Compound & Symmetry & Method & Total magnetic moment per atom [μB/atom] \\
\hline
KSrMoF6 & P-31c & r2SCAN+U & 0.33 \\
Nb$_{4}$VMo & No. 164 & r²SCAN & 0.18 \\
RbTl$_{2}$PuCl$_{6}$ & No. 14 & r2SCAN+U & 0.50 \\
Mn$_{2}$PtSb$_{6}$ & No. 162 & r²SCAN & 0.00 \\
Ni$_{3}$Rh$_{3}$Ga$_{2}$ & No. 47 & r²SCAN & 0.00 \\
Mg5ZrAu4 & P4/mmm & r²SCAN & 0.00 \\
Na$_{2}$CeNpBr$_{8}$ & No. 2 & r2SCAN+U & 0.42 \\
Cr$_{3}$MnRh$_{12}$ & No. 123 & r²SCAN & 0.00 \\
SrCa3Pd & Pm-3m & r²SCAN & 0.07 \\
Sc3Ti4 & P63/m & r²SCAN & 0.00 \\
Co5PdPt2 & I4/mmm & r²SCAN & 1.39 \\
Eu$_{2}$F$_{5}$ & No. 15 & r²SCAN & 1.86 \\
La$_{8}$CuGe$_{5}$ & No. 82 & r²SCAN & 0.00 \\
La$_{4}$RuSn & No. 15 & r²SCAN & 0.10 \\
Mn$_{2}$Pt$_{5}$Zn & No. 55 & r²SCAN & 1.11 \\
CrRh$_{4}$Zn$_{3}$ & No. 47 & r²SCAN & 0.00 \\
RbNpVCl6 & P-31c & r2SCAN+U+rVV10 & 0.00 \\
Li$_{2}$Ba$_{3}$UO$_{6}$ & No. 12 & r2SCAN+U & 0.00 \\
CsPb$_{2}$NpCl$_{8}$ & No. 2 & r2SCAN+U & 0.33 \\
Cs2SbF8 & C2/m & r²SCAN & 0.09 \\
Ca2MnSe3 & Cmcm & r2SCAN+rVV10 & 0.00 \\
Cs$_{3}$ScPu$_{2}$Se$_{6}$ & No. 12 & r2SCAN+rVV10 & 0.83 \\
Cs$_{3}$Ce$_{2}$PuSe$_{6}$ & No. 12 & r2SCAN+rVV10 & 0.58 \\
La$_{3}$GdO$_{4}$Cl$_{4}$ & No. 25 & r²SCAN & 0.00 \\
RbKRu$_{2}$S$_{4}$ & No. 5 & r2SCAN+rVV10 & 0.00 \\
MnAs$_{3}$ & No. 62 & r²SCAN & 0.90 \\
AgCuCl$_{4}$ & No. 15 & r2SCAN+U+rVV10 & 0.00 \\
Sc$_{2}$CrCo$_{5}$B$_{2}$ & No. 127 & r²SCAN & 0.06 \\
KEuCu$_{2}$F$_{8}$ & No. 97 & r2SCAN+U & 0.67 \\
Co3Pd & P-6m2 & r²SCAN & 1.47 \\
Al₅Mn₂Y & I4/mmm, No. 139 & r²SCAN & 0.00 \\
Cu$_{11}$Mg$_{4}$O$_{15}$ & No. 6 & r²SCAN & 0.00 \\